First-principles data

[DFT-PBEsol] Cd2Re2O7 in Fd-3m: local spin moment on Re = 0.00 Bohr magnetons